NaScSe2 (No. 166)
functional: r²SCAN+rVV10
wavenumber of the softest optical phonon: 133 cm⁻¹
ω_max(Γ) with LO–TO splitting: 307 cm⁻¹
combined spectral width of the hyperbolic regions: 78 cm⁻¹

KGe2SbTe4 (No. 12)
functional: r²SCAN+rVV10
wavenumber of the softest optical phonon: 40 cm⁻¹
ω_max(Γ) with LO–TO splitting: 172 cm⁻¹

KCu4Se4 (No. 202)
functional: r²SCAN+rVV10
wavenumber of the softest optical phonon: 32 cm⁻¹
maximum phonon frequency ω_max at the Gamma point (no NAC): 273 cm⁻¹
frequency of K vibrating in phase with its periodic images: 72 cm⁻¹

Tl2AgCuI4 (No. 121)
functional: r²SCAN+rVV10
wavenumber of the softest optical phonon: 21 cm⁻¹
ω_max(Γ) with LO–TO splitting: 147 cm⁻¹
frequency of Cu vibrating in phase with its periodic images: 97 cm⁻¹

TlOCN (No. 46)
functional: r²SCAN+rVV10
wavenumber of the softest optical phonon: -37 cm⁻¹
ω_max(Γ) with LO–TO splitting: 2220 cm⁻¹

CsPbI3 (No. 194)
functional: r²SCAN+rVV10
wavenumber of the softest optical phonon: -15 cm⁻¹
highest phonon frequency: 125 cm⁻¹

K2PtTe2 (No. 71)
functional: r²SCAN+rVV10
wavenumber of the softest optical phonon: 48 cm⁻¹
ω_max(Γ) with LO–TO splitting: 187 cm⁻¹

SbI3Cl8 (No. 2)
functional: r²SCAN+D4
wavenumber of the softest optical phonon: 40 cm⁻¹
ω_max(Γ) with LO–TO splitting: 366 cm⁻¹
combined spectral width of the hyperbolic regions: 115 cm⁻¹
lowest IR-active phonon frequency: 40 cm⁻¹